DFT results

Within DFT (r2SCAN), monoclinic Ti5Ta2Al2 (C2/m) is found to have a volume of 17.0 Å^3/atom.
tetragonal Y2Ni3CuGe4 (P-4m2) was studied in DFT (r2SCAN), where its spectral width of the indefinite-permittivity range equals 0.00 eV and its average interband ε₂ between 800 and 2500 nm equals 28.
Within DFT (r2SCAN), CaPdPt2O6 (Cmmm) is found to have a second-order elastic constant C44 of 38.1 GPa, a second-order elastic constant C55 of 48.7 GPa and a second-order elastic constant C66 of 91.7 GPa.
121Sb Mössbauer spectroscopy of rhombohedral Rb4Pu3SbTe8 (R-3m) was studied in r2SCAN+rVV10, where its Sb isomer shift relative to InSb equals -7.10 mm/s, its Sb quadrupole interaction eQV_zz equals 1.81 mm/s, its EFG Vzz (Sb) equals -4.14 ×10²¹ V/m² and its EFG asymmetry parameter η at the Sb site equals 0.00.